DFT results

Q: What does LDA give for HfO<sub>2</sub> with the monoclinic P21/c structure, Gd acceptors on 6.25% of the cation sublattice, O-site vacancies (1.56%) providing charge compensation (in-plane lattice fixed to the polar phase's (111) plane at +1% biaxial strain, most stable orientation of this phase, one Hf<sub>30</sub>Gd<sub>2</sub>O<sub>63</sub> special quasirandom structure) (remark: not checked against measurements; the monoclinic phase is strongly distorted)?
A: The energy relative to the polar Pca21 film is 65.0 meV per formula unit.

Task: estimate the PBEsol result for antipolar orthorhombic (Pbca) HfO2 with Be on 3.12% of the cation sites and compensating vacancies on 1.56% of the O sites (clamped to the polar phase's (001) plane at -2% biaxial strain, in its own lowest orientation, one quasi-random Hf31BeO63 cell) (remark: not checked against measurements).
Answer: energy relative to the polar Pca21 film -34.3 meV per formula unit

Task: estimate the r²SCAN result for undoped tetragonal HfO<sub>2</sub> (P42/nmc) with charge-uncompensated vacancies on 1.56% of O sites (in its most stable orientation for a coherent match to the (001) plane of the polar polymorph under 0% biaxial strain, Hf<sub>32</sub>O<sub>63</sub> supercell) (remark: the same calculation in r2SCAN+rVV10 missed its lab check).
Answer: energy relative to the polar Pca21 film 82.4 meV per formula unit

Q: What does PBEsol give for polar o-Hf<sub>0.5</sub>Zr<sub>0.5</sub>O<sub>2</sub> with 3.12% of the cations replaced by Sr and 1.56% of the O sites left vacant as compensation (in-plane lattice fixed to the polar phase's (111) plane at +1% biaxial strain, most stable orientation of this phase, one Zr<sub>16</sub>Hf<sub>15</sub>SrO<sub>63</sub> special quasirandom structure) (remark: not checked against measurements)?
A: The energy relative to the polar Pca21 film is 0.0 meV per formula unit.

Q: What does r²SCAN give for Sn-doped antipolar orthorhombic Pbca ZrO<sub>2</sub> with 6.25% of the cation sites occupied by Sn (in-plane lattice fixed to the polar phase's (111) plane at -2% biaxial strain, most stable orientation of this phase, one Zr<sub>30</sub>Sn<sub>2</sub>O<sub>64</sub> special quasirandom structure) (remark: not checked against measurements)?
A: The energy relative to the polar Pca21 film is -18.6 meV per formula unit.

Task: estimate the r²SCAN result for Pca2₁ ZrO<sub>2</sub> with 12.5% Ti on the cation sites (in-plane lattice fixed to the polar phase's (111) plane at 0% biaxial strain, most stable orientation of this phase, one Zr<sub>28</sub>Ti<sub>4</sub>O<sub>64</sub> special quasirandom structure) (remark: not checked against measurements).
Answer: energy relative to the polar Pca21 film 0.0 meV per formula unit

Task: estimate the HSE06 on r²SCAN+rVV10 geometries result for t-ZrO<sub>2</sub>:Zn (P42/nmc) with 3.12% Zn on the cation sublattice and 1.56% charge-compensating V_O on the O sublattice (in-plane lattice fixed to the polar phase's (111) plane at -2% biaxial strain, most stable orientation of this phase, one Zr<sub>31</sub>ZnO<sub>63</sub> special quasirandom structure) (remark: the same calculation in r2SCAN+rVV10 missed its lab check).
Answer: energy relative to the polar Pca21 film -0.6 meV per formula unit

Task: estimate the PBEsol result for polar orthorhombic (Pca21) Hf0.5Zr0.5O2 with Ba on 3.12% of the cation sites and compensating vacancies on 1.56% of the O sites (clamped to the polar phase's (001) plane at +2% biaxial strain, in its own lowest orientation, one quasi-random Zr16Hf15BaO63 cell) (remark: not checked against measurements).
Answer: energy relative to the polar Pca21 film -14.7 meV per formula unit

Task: estimate the HSE06 on r²SCAN+rVV10 geometries result for Sn-doped antipolar orthorhombic Pbca HfO<sub>2</sub> with 6.25% of the cation sites occupied by Sn (in-plane lattice fixed to the polar phase's (111) plane at -2% biaxial strain, most stable orientation of this phase, one Hf<sub>30</sub>Sn<sub>2</sub>O<sub>64</sub> special quasirandom structure) (remark: not checked against measurements).
Answer: energy relative to the polar Pca21 film -23.0 meV per formula unit

Task: estimate the r²SCAN result for polar o-ZrO<sub>2</sub> with 12.5% of the cations replaced by Sc and 3.12% of the O sites left vacant as compensation (in-plane lattice fixed to the polar phase's (111) plane at 0% biaxial strain, most stable orientation of this phase, one Zr<sub>28</sub>Sc<sub>4</sub>O<sub>62</sub> special quasirandom structure) (remark: not checked against measurements; the polar phase is strongly distorted; the best-oriented polar phase is strongly distorted).
Answer: energy relative to the polar Pca21 film 0.0 meV per formula unit